First-principles data

| Compound | Symmetry | System | Theory | Electron work function [eV] |
|---|---|---|---|---|
| (11-20) rhombohedral In2AsSb surface | R-3m | 6.2 Å thick film | DFT-PBE | 4.09 |